HfGeSi2O8 (space group I-4m2); r2SCAN (remark: doubtful: it includes the strain energy of another functional's geometry); E_f: -2.74 eV/atom
SrCaFe2O6 (space group P4/mmm, #123); PBE; E_f: -1.99 eV/atom